Task: estimate the DFT-r2SCAN result for Na4Ge2Si3O12 (R-3c, No. 167).
Answer: volumetric mass density 3.69 g cm⁻³, decomposition energy (negative if stable) 24 meV/atom and crystal binding energy relative to isolated atoms 5.27 eV atom⁻¹

Task: estimate the DFT-r2SCAN result for a (01-1) slab of CoZr15O32 (P1, No. 1).
Answer: surface energy σ 1.4 J/m^2

Task: estimate the the study of doping limits (r2SCAN, against HSE06's band edges) result for Na2Zn2W2O9 (P-3c1).
Answer: E_pin(p-type) − E_VBM 1.99 eV

Task: estimate the DFT-r2SCAN result for the (111) surface of CuCr2Se4 (Fd-3m).
Answer: energy of chlorine adsorption with the regularized-restored SCAN (r²SCAN) functional -1.30 eV

Task: estimate the DFT-r2SCAN result for Mg3WN4 (Pmn21, No. 31).
Answer: self-trapped hole (STH) level above Ev 0.60 eV and EST (hole) 0.122 eV

Task: estimate the DFT-r2SCAN result for a dilute Ge impurity in Ti16Fe15Ge (Fm-3m, No. 225).
Answer: dissolution energy of the dopant -0.26 eV, impurity relaxation volume Ω_rel 5.7 Å3 and solute-vacancy binding energy 0.41 eV

Q: What does r2SCAN+rVV10 give for the (116) surface of BaPd2Sb2 (I4/mmm)?
A: The work function is 3.6 eV.

Q: What does DFT-r2SCAN give for a neutral Se vacancy in CuPdSe2 (Pmna) (Se-rich)?
A: The defect formation enthalpy ΔHf is 2.4 eV.

Task: estimate the DFT-r2SCAN result for a neutral O vacancy in Gd2W3O12 (Pbcn).
Answer: vacancy-induced Δμ_tot 0.00 μB

Task: estimate the DFT-r2SCAN result for a (100) slab of VFe4 (Fmmm, No. 69).
Answer: surface energy σ 2.4 J/m^2

Task: estimate the r2SCAN+rVV10 result for a (001) slab of KLiTe (P4/nmm, No. 129).
Answer: E_vac − E_CBM (semilocal DFT) -0.21 eV and semi-local DFT ionization potential (IP) 3.19 eV

Q: What does DFT-r2SCAN give for AlB2-type MnB2 (P6/mmm, No. 191)?
A: The lowest formation energy of an AB + BA antisite defect pair is 6.02 eV.